First-principles data

Formula	System	Functional	Remark	non-dissociative adsorption energy (negative if bound) [eV]
amorphous SiO2 with 4.1 OH per 100 Å² of surface	(benzene)(1,3-cyclohexadiene)ruthenium adsorbed on a full inhibitor layer of (dimethylamino)trimethylsilane (bound by SiMe3(NMe2) + H* → SiC3H9* + C2H7N; 2.8 per nm²), 1.45 nm² cell	rev-vdW-DF2//r2SCAN+rVV10	not checked against measurements; one patch of a glass that a learned potential made; the slab has a lower form	-0.55